K₂PtAs₂ (potassium platinum arsenide) in #63, (130) surface plane / DFT (r2SCAN) (remark: may be polar) / surface energy σ: 0.4 J m⁻²
TiVPbC (titanium vanadium lead carbide) in #164 / anisotropic Eliashberg theory in PBEsol / Tc obtained by solving the anisotropic Eliashberg equations: 0.4 K
LuNb₂B₄ (lutetium niobium boride) in #71 / DFT (r2SCAN) / incompressibility: 235 GPa
Sc₄GeN₃ in #194 / hybrid DFT (HSE06) / theoretical band-gap energy: 0.0 eV
Y3TaPd12 in P4/mmm / DFT (r2SCAN) / net magnetic moment μ: 0.0 μB/atom
ZnBe2Se3 in Cc / TASK / theoretical energy difference ΔEg between the smallest direct and fundamental band gaps in TASK: 0.28 eV
Bi₂(SO₄)₃ (bismuth sulphate) in #148 / r2SCAN with independent particles and HSE06's gap, at 589 nm / optical birefringence at λ = 589 nm (provided ħω is below the direct bandgap): 0.013 / refractive index at 589 nm (for photon energies below the direct gap): 1.69
Mg₂Sn₂As₃P in #5 / Boltzmann equation in r2SCAN / coherence fraction κC/(κP + κC) at 300 K from r2SCAN BTE calculations: 0.48 % / anisotropy factor κ_lat(max)/κ_lat(min) at T = 300 K from the BTE with the r2SCAN meta-GGA: 1.19 / lowest directional κL at 300 K (r2SCAN, phonon BTE): 11.93 W/m-K / r2SCAN Boltzmann-equation mean phonon linewidth relative to frequency at 300 K: 0.82 % / κl,avg at T = 300 K (r²SCAN): 12.8 W/m-K
ordered Mg₀.₇₅Cd₀.₂₅Se in #215 / strained cells' levels (r2SCAN, without spin-orbit coupling) / deformation potential Ξ of the conduction band: 3.0 eV
Li₄(OH)₃Cl in #11 / BSE on r2SCAN / X-ray linear dichroism (XLD) at the oxygen K edge: 2.16 Mb / redshift of the first oxygen K-edge peak from the conduction band onset by the Bethe-Salpeter equation: 2.6 eV
ScTiAs in I4/mmm / DFT (r2SCAN) / average volume per atom: 18 Å3/atom
Sr₂La₂O₅ (strontium lanthanum oxide) in #64 / DFT (r2SCAN) / incompressibility: 109 GPa
Bi₃AlS₆ (bismuth aluminum sulfide) in #11, temperature: 600, bands: hse06, carriers: holes, doping: 19 / r2SCAN's bands fitted to HSE06's (with spin-orbit coupling) / HSE06+SOC band gap of the bands used: 1.29 eV
NiTa2O6 in P42/mnm / HSE06, on the structure from r2SCAN+U, of the electrons alone, at long wavelengths / birefringence: 0.100 / refractive index n: 2.194
LiVAs (lithium vanadium arsenide) in #129 / DFT-PBEsol / incompressibility: 70 GPa
intermetallic LiCa₄In₃ in #229 / DFT (r2SCAN) / shear modulus G: 25 GPa / E-modulus: 60 GPa